formula, space group, method, result
Ca2Pd4Sn3As, "P-4m2, No. 115", DFT (r2SCAN), nearest neighbours (Pd–Sn) 2.61 Å; nearest neighbours (Pd–As) 2.64 Å; nearest neighbours (Ca–Pd) 3.44 Å
LaRh2PtB, "P4/mmm, No. 123", DFT (r2SCAN), nearest neighbours (Pt–B) 2.13 Å; nearest neighbours (Rh–B) 2.16 Å; nearest neighbours (La–Rh) 3.03 Å
FrAuUTe3, "Cmcm, No. 63", r²SCAN+rVV10, nearest neighbours (Au–Te) 2.74 Å; nearest neighbours (U–Te) 3.05 Å; nearest neighbours (Fr–Te) 3.88 Å
Na5AgGe2S7, C2/c, DFT (r2SCAN), nearest neighbours (Ge–S) 2.20 Å; nearest neighbours (Ag–S) 2.58 Å; nearest neighbours (Na–S) 2.80 Å
Ba2OIF, "Cmme, No. 67", r²SCAN+rVV10, nearest neighbours (Ba–O) 2.48 Å; nearest neighbours (Ba–F) 2.65 Å; nearest neighbours (Ba–I) 3.78 Å
Rb2AgNp3O12, "R-3m, No. 166", DFT (r2SCAN), nearest neighbours (Np–O) 1.83 Å; nearest neighbours (Ag–O) 2.45 Å; nearest neighbours (Rb–O) 3.06 Å
TaAsO4, "P-1, No. 2", DFT (r2SCAN), nearest neighbours (As–O) 1.75 Å; nearest neighbours (Ta–O) 1.84 Å
U2SnN2, "I4/mmm, No. 139", DFT (r2SCAN), nearest neighbours (U–N) 2.25 Å; nearest neighbours (U–Sn) 3.44 Å
CoVTe2, "P21/c, No. 14", r²SCAN+rVV10, nearest neighbours (Co–Co) 2.36 Å; nearest neighbours (Co–Te) 2.52 Å; nearest neighbours (Co–V) 2.65 Å
Bi12O16(AsO4), "I23, No. 197", DFT (r2SCAN), nearest neighbours (As–O) 1.70 Å; nearest neighbours (Bi–O) 2.11 Å
Y2IrPt3Ge4, "P-4m2, No. 115", DFT (r2SCAN), nearest neighbours (Pt–Ge) 2.42 Å; nearest neighbours (Ir–Ge) 2.51 Å; nearest neighbours (Y–Ge) 3.12 Å
YNpAs2, "P4/mmm, No. 123", DFT (r2SCAN), nearest neighbours (Np–As) 2.94 Å; nearest neighbours (Y–As) 2.94 Å